Calculated properties

Calculations on Ag4Al [R-3m] with DFT-PBEsol yield a bulk modulus K of 115 GPa.